Computed values

According to DFT (r2SCAN), rhombohedral VCrCSi in R3m has a cell parameter a of 2.920 Å and a length of lattice vector c of 18.60 Å.
At the DFT-PBEsol level, an orthorhombic dicobalt phosphide(010) slab (3.5-Å-thick slab) shows a surface energy σ of 2.49 J/m^2.
At the hybrid DFT (HSE06) level, a nanosheet of orthorhombic MoSeTe in Pnma (number of layers: 3) shows an IP of 5.24 eV.
According to hybrid DFT (HSE06), a nanosheet of sodium hydroxide has an IP of 6.26 eV.
According to DFT-PBEsol, the (11-20) surface of LiNbS3 in R3c (9.5 Å film) has an IP of 6.39 eV.
At the DFT-PBEsol level, orthorhombic Fe4Ni in Fmmm shows an electronic density of states near the Fermi level (within about 0.2 eV) of 1.076 states/eV per atom, a spin polarization near the Fermi level of 9.80 % and a maximum site-projected spin moment of 2.325 μB.
According to HSE06@PBE, an orthorhombic Mg2CdO3(010) slab in Immm (4.4-Å-thick slab) has an IP of 6.23 eV.
According to DFT (r2SCAN), monoclinic AlInB10As12 in Cm has a harmonic mean of the directional hole effective masses of 0.296 m0.
According to DFT-PBE, a tetragonal WNi4(110) slab in I4/m (8.0-Å-thick slab) (remark: doubtful: it includes the strain energy of another functional's geometry) has a surface energy σ of 2.66 J/m^2.
Experimentally, Co (fcc, Fm-3m) has a work function of 5 eV. According to r2SCAN+rVV10, a cubic cobalt(110) slab in Fm-3m (3.7-Å-thick slab) has a work function φ of 4.37 eV.
According to DFT-PBE, Sn incorporated on the Ga sublattice in tetragonal Cu2InGaSe4 in I-4 (1 out of 4) has a cell parameter a of 5.811 Å, a length of lattice vector c of 11.67 Å, a ⟨d⟩ from the doped site to its 4 NNs of 2.731 Å and a lattice volume change on a per-atom basis of 2.129 %.
At the PET-MAD-S 1.6 (machine-learned potential) level, tetragonal Li2KAgF4 in I-4 shows an average volume per atom of 13.2 Å^3/atom.